Simulation summary

With r2SCAN, we obtain for ZrTaHf2 [Fm-3m] a mean atomic volume of 21.0 Å3/atom.